Formula, Symmetry, Case, Theory, Remark, Result
hexagonal La2CdCuSi2, "P-6m2, No. 187", -, r²SCAN, doubtful, 300 K lattice-scattering resistivity in the basal plane 150.5 μΩ-cm; c-axis ρ_e-ph at 300 K 553.7 μΩ-cm; λ 1.041; electron mean free path (EMFP) at 300 K 1.212 nm
tetragonal Rh3Al, "I4/mmm, No. 139", -, PBEsol, -, 300 K lattice-scattering resistivity in the basal plane 32.95 μΩ-cm; c-axis ρ_e-ph at 300 K 45.45 μΩ-cm; λ 0.393; electron mean free path (EMFP) at 300 K 5.389 nm
NbV2Au3, P4/mmm, -, r²SCAN, -, 300 K lattice-scattering resistivity in the basal plane 21.26 μΩ-cm; c-axis ρ_e-ph at 300 K 33.04 μΩ-cm; λ 0.615; electron mean free path (EMFP) at 300 K 4.232 nm
hexagonal TaVCN, "P63mc, No. 186", -, r²SCAN, -, 300 K lattice-scattering resistivity in the basal plane 40.49 μΩ-cm; c-axis ρ_e-ph at 300 K 69.63 μΩ-cm; λ 0.849; electron mean free path (EMFP) at 300 K 2.362 nm
tetragonal Sr2Zn, "I4/mcm, No. 140", -, r²SCAN, -, 300 K lattice-scattering resistivity in the basal plane 43.77 μΩ-cm; c-axis ρ_e-ph at 300 K 60.35 μΩ-cm; λ 0.448; electron mean free path (EMFP) at 300 K 5.026 nm
rhombohedral Ta3C2, "R-3c, No. 167", -, r²SCAN, -, 300 K lattice-scattering resistivity in the basal plane 76.64 μΩ-cm; c-axis ρ_e-ph at 300 K 36.95 μΩ-cm; λ 0.900; electron mean free path (EMFP) at 300 K 2.600 nm
hexagonal TaInS2, "P-6m2, No. 187", under uniaxial strain of +2.4% in the [0001] direction, PBEsol, doubtful: two programs disagree under PBEsol, 300 K lattice-scattering resistivity in the basal plane 32.84 μΩ-cm; λ 0.462
tetragonal LaMgPtGe2, "I-4m2, No. 119", -, r²SCAN, -, 300 K lattice-scattering resistivity in the basal plane 19.89 μΩ-cm; c-axis ρ_e-ph at 300 K 25.91 μΩ-cm; λ 0.287; electron mean free path (EMFP) at 300 K 11.07 nm
hexagonal Hf4AsN2S, "P-6m2, No. 187", using the Hf4AuN2S cell parameters, PBEsol, -, 300 K lattice-scattering resistivity in the basal plane 33.15 μΩ-cm; c-axis ρ_e-ph at 300 K 38.64 μΩ-cm; λ 0.604; electron mean free path (EMFP) at 300 K 4.708 nm
tetragonal Au4CuSi, "P4/mmm, No. 123", -, r²SCAN, "doubtful: the k-mesh, or the interpolation on it, may be too coarse", 300 K lattice-scattering resistivity in the basal plane 11.68 μΩ-cm; c-axis ρ_e-ph at 300 K 15.17 μΩ-cm; λ 0.604; electron mean free path (EMFP) at 300 K 7.898 nm
hexagonal Hf2GeN, "P63/mmc, No. 194", -, r²SCAN, -, 300 K lattice-scattering resistivity in the basal plane 15.50 μΩ-cm; c-axis ρ_e-ph at 300 K 35.96 μΩ-cm; λ 0.581; electron mean free path (EMFP) at 300 K 6.002 nm
tetragonal HfCuSiP, "P4/nmm, No. 129", -, r²SCAN, -, 300 K lattice-scattering resistivity in the basal plane 11.09 μΩ-cm; c-axis ρ_e-ph at 300 K 38.73 μΩ-cm; λ 0.167; electron mean free path (EMFP) at 300 K 21.39 nm
Ba2CuZn, R3m, -, r²SCAN, -, 300 K lattice-scattering resistivity in the basal plane 43.17 μΩ-cm; c-axis ρ_e-ph at 300 K 54.30 μΩ-cm; λ 0.491; electron mean free path (EMFP) at 300 K 4.855 nm
tetragonal TiGaAl2, "I4/mmm, No. 139", using the ZrGaAl2 cell parameters, PBEsol, -, 300 K lattice-scattering resistivity in the basal plane 12.95 μΩ-cm; c-axis ρ_e-ph at 300 K 15.91 μΩ-cm; λ 0.214; electron mean free path (EMFP) at 300 K 11.48 nm
WAg5, R32, -, r²SCAN, -, 300 K lattice-scattering resistivity in the basal plane 118.1 μΩ-cm; c-axis ρ_e-ph at 300 K 68.45 μΩ-cm; λ 0.652; electron mean free path (EMFP) at 300 K 2.259 nm
tetragonal LaPdGaN, "P4/nmm, No. 129", -, r²SCAN, -, 300 K lattice-scattering resistivity in the basal plane 25.11 μΩ-cm; c-axis ρ_e-ph at 300 K 42.15 μΩ-cm; λ 0.556; electron mean free path (EMFP) at 300 K 7.186 nm